Q: What does r2SCAN give for an O atom (bonded to 3 In and 1 Zn; 3.86 Å from the defect) at interstitial H (charge -1; as a hydroxyl; nearest metals In at 2.6 Å, Ga at 2.6 Å, Ga at 3.1 Å, In at 3.3 Å and Ga at 3.4 Å) in amorphous InGaZnO4 of low density (5.53 g/cm³) (remark: not checked against measurements; a learned potential made the glass; metals trap two of the electrons, and in HSE06 such forms are almost never as stable as charge +1; without the cell's charged background, about 0.2 eV higher per unit of positive charge; with the core hole its sign may differ)?
A: The ΔEB(O 1s, initial state) with respect to the pristine-film O average is 0.17 eV and the ΔEB(O 1s, initial state) with respect to the same site in the defect-free cell is 0.12 eV.